La2In (Pnma) by DFT (r2SCAN) -> lattice parameter a 7.082 Å, unit-cell parameter b 5.583 Å, lattice constant c 10.03 Å, D_calc 6.579 g/cc, average nearest-neighbor distance 3.322 Å, minimum atomic pair distance r_min 3.265 Å
LiH2OCl (Pmma, orthorhombic), Br-for-Cl substitution (BrCl), substitution level 1/8 by MS1 (remark: doubtful: it includes the strain energy of another functional's geometry) -> substitution energy E_sub 0.48 eV
H2MnOCl2 (100) (Pnma, orthorhombic), t_film = 13.3 Å by N12 -> magnetization M 0.83 μ_B/atom
Cu2C3S3 (P-1), Sb substituting for C (site 1 of 3), 1 in 12 by PET-OMAD-S (machine-learned potential) -> substitution energy E_sub 2.42 eV